First-principles data

aqueous cleavage of the Si-O bond of Si(OH)3-OCH3 (a cluster model of deposited SiO2) by F⁻, 3 additional explicit water molecules, 1 M etchant, associative mechanism / ωB97M-V/SMD//B3LYP-D4 (remark: this method missed its lab check) / Gibbs energy of activation at 25 °C taken as the largest increase from the reactants or any preceding minimum 71.6 kJ/mol / log10 of the reaction rate per bond in 1/s from the Eyring equation at 25 °C with 1 M etchant 0.2 / log10 of the dilute-limit bimolecular TST rate constant per bond in M⁻¹ s⁻¹ at 25 °C 0.2
Si-Si bond cleavage in Si(OH)₃-SiH₃ (a cluster model of silicon) by F⁻ in aqueous solution, 6 additional explicit water molecules, 1 M etchant, associative mechanism / LC-ωPBE-D3(BJ)/SMD//B3LYP-D4 (remark: this method missed its lab check) / Gibbs energy of activation at 25 °C taken as the largest increase from the reactants or any preceding minimum 60.9 kJ/mol / log10 of the reaction rate per bond in 1/s from the Eyring equation at 25 °C with 1 M etchant 2.1
Si-Si bond cleavage in Si(SiH₃)₂(OH)-SiH₃ (a cluster model of silicon) by F⁻ in aqueous solution, 4 additional explicit water molecules, 1 M etchant, associative mechanism / ωB97M-V/C-PCM//B3LYP-D4 (remark: this method missed its lab check) / Gibbs energy of activation at 25 °C taken as the largest increase from the reactants or any preceding minimum 59.0 kJ/mol / log10 of the reaction rate per bond in 1/s from the Eyring equation at 25 °C with 1 M etchant 2.5
Ta–N bond-breaking step in wet etching of surface-oxidized tantalum nitride by aqueous H₂O₂ (TaO(OH)₂-NHTaO(OH)₂ cluster, no O–O scission), explicit solvation by 3 further H2O, 1 mol dm⁻³ etchant, mechanism in which the metal first coordinates the new ligand / LC-ωPBE-D3(BJ)/SMD//B3LYP-D4 (remark: this method missed its lab check; rough, as its top isn't a saddle; the metal has fewer neighbors than in many solids, so may react far more easily than its film; the metal may hold too few waters; ωB97M-V's barriers on metals are below measured ones; forms with a further bridge, which can be much lower, were left out) / Gibbs energy of activation at 25 °C taken as the largest increase from the reactants or any preceding minimum 33.0 kJ/mol / log10 of the reaction rate per bond in 1/s from the Eyring equation at 25 °C with 1 M etchant 7.0
aqueous reaction between the F⁻ anion and Si(OH)₂F-CH₂SiH₃ (a cluster analogue of SiC or SiCO) that breaks the Si–C linkage, 3 additional explicit water molecules, 1 M etchant, associative mechanism / ωB97M-V/C-PCM//B3LYP-D4 (remark: this method missed its lab check) / Gibbs energy of activation at 25 °C taken as the largest increase from the reactants or any preceding minimum 132.7 kJ/mol / log10 of the reaction rate per bond in 1/s from the Eyring equation at 25 °C with 1 M etchant -10.4
Si–O bond-breaking reaction of H₃PO₄ with the titanium silicate cluster Si(OH)₃-OTi(OH)₃ in water, 3 additional explicit water molecules, 1 M etchant, associative mechanism / r²SCAN-D4/SMD//B3LYP-D4 (remark: this method missed its lab check; a lower path may exist; the metal has fewer neighbors than in many solids, so may react far more easily than its film; the metal may hold too few waters; forms with a further bridge, which can be much lower, were left out) / Gibbs energy of activation at 25 °C taken as the largest increase from the reactants or any preceding minimum 65.3 kJ/mol / log10 of the reaction rate per bond in 1/s from the Eyring equation at 25 °C with 1 M etchant 1.4
aqueous cleavage of the Si-O bond of Si(OH)2-O in the ring Si(OH)2O(SiH2O)4 (a cluster model of SiO2) by H3PO4, 3 additional explicit water molecules, 1 M etchant, associative mechanism / LC-ωPBE-D3(BJ)/SMD//B3LYP-D4 (remark: this method missed its lab check) / Gibbs energy of activation at 25 °C taken as the largest increase from the reactants or any preceding minimum 63.3 kJ/mol / log10 of the reaction rate per bond in 1/s from the Eyring equation at 25 °C with 1 M etchant 1.7
Si(CH₂SiH₃)(OH)₂–NHSiH₃ + H₃O⁺(aq) (Si–N acid hydrolysis, SiCN cluster model), 3 extra explicit H2O, [etchant] = 1 M, associative alternative to the lowest pathway found / ωB97M-V/SMD//B3LYP-D4 (remark: this method missed its lab check; ωB97M-V's Si-N barriers are far below those from measured etch rates) / Gibbs energy of activation at 25 °C taken as the largest increase from the reactants or any preceding minimum 44.9 kJ/mol